DFT results

Formula, Symmetry, Case, Theory, Remark, Defect formation enthalpy ΔHf [eV]
Sn5Ge3Si4, P1, "V_{Si}^× (next to 2 Ge, 1 Si and 1 Sn), 24-atom cell, from the pure elements", DFT (PBEsol), doubtful, 1.0
AlNi2Nb, P6_3/mmc, "Ni_{Nb}^×, 32-atom cell, from the pure elements", MACE-MPA-0 (machine-learned potential), -, 1.8
Al2InNiIr2Ti3, Amm2, "V_{Ti}^× (site 2 of 2), 27-atom cell, from the pure elements", r2SCAN meta-GGA, -, 3.3
SnGe5Si8, Cm, "neutral Sn-on-Ge antisite (next to 1 Ge, 1 Si and 2 Sn), 28-atom cell, from the pure elements", PET-OMat-S (machine-learned potential), -, 0.6
SnGeSi4, P-3m1, "V_{Si}^× (site 3 of 4), 36-atom cell, from the pure elements", rev-vdW-DF2, doubtful: it includes the strain energy of another functional's geometry, 2.5
HfS2, Fd-3m, "neutral O interstitial, 24-atom cell, S-rich", WC, doubtful: it includes the strain energy of another functional's geometry, -1.1
CuPtBa2Sb2, P-6m2, "V_{Sb}^× (next to 3 Cu), 24-atom cell, from the pure elements", DFT (PBEsol), doubtful, 2.9
ordered In0.2Ga0.6Al0.2Sb, P1, "V_{Sb}^× (next to 1 Al and 3 Ga), 30-atom cell, from the pure elements", DFT-LDA, doubtful: it includes the strain energy of another functional's geometry, 3.3
Mn2Rh6B, Fm-3m, "neutral B interstitial, 36-atom cell, from the pure elements", DFT (PBEsol), -, -0.2
GaBPSb, Cm, "V_{B}^× (site 3 of 3), 24-atom cell, from the pure elements", rev-vdW-DF2, doubtful: it includes the strain energy of another functional's geometry, -0.2
La5Ge2Te, Fmmm, "neutral Ge-on-Te antisite, 32-atom cell, from the pure elements", DFT-LDA, doubtful: it includes the strain energy of another functional's geometry, 1.6
V6Ge2P, P31m, "Ge_{V}^× (13-fold site), 27-atom cell, from the pure elements", PET-OMat-S (machine-learned potential), -, 2.0
Sc5Sn2Sb, I4/mcm, "neutral Sc vacancy (11-fold site), 32-atom cell, from the pure elements", r2SCAN meta-GGA, -, 1.5
ordered In0.25Al0.75N, Amm2, "V_{Al}^× (site 2 of 2), 32-atom cell, from the pure elements", TM, doubtful: it includes the strain energy of another functional's geometry, 8.3
ordered MoS1.5Te0.5, P2/m, "V_{S}^× (site 3 of 3), 24-atom cell, from the pure elements", PET-OMat-S+D3(BJ) (machine-learned potential), -, 3.4
Ga4CoRuSc3, P3, "Co_{i}^×, 27-atom cell, from the pure elements", DFT (PBEsol), -, 1.6
ordered Hf0.5Zr0.5NbSn, I4mm, "Nb_{Sn}^× (next to 1 Hf, 4 Nb and 4 Zr), 30-atom cell, from the pure elements", N12, doubtful: it includes the strain energy of another functional's geometry, 3.2
tetragonal Na3SbS4, -, "V_{Sb}^×, 32-atom cell, from the pure elements", DFT (PBEsol), -, 5.6
CuNi6Ge, P-6m2, "V_{Ni}^× (site 1 of 2), 24-atom cell, from the pure elements", DFT (PBEsol), -, 1.3
Zr3AlC, Cmcm, "neutral C vacancy, 30-atom cell, from the pure elements", r2SCAN+SOC, doubtful: it includes the strain energy of another functional's geometry, 2.8
GaAgTe2, R3m, "V_{Ga}^×, 28-atom cell, from the pure elements", optB88-vdW, doubtful: it includes the strain energy of another functional's geometry, 0.7
ZnSe, R3m, "V_{Zn}^× (site 2 of 4), 32-atom cell, Se-rich", HSE06 hybrid DFT, doubtful: it includes the strain energy of another functional's geometry, 2.5
Sc7Y, Fm-3m, "V_{Y}^×, 32-atom cell, Y-rich", DFT (PBEsol), -, 2.0
Ag2Y3Si4, C2/m, "V_{Ag}^×, 27-atom cell, from the pure elements", r2SCAN meta-GGA, -, 0.8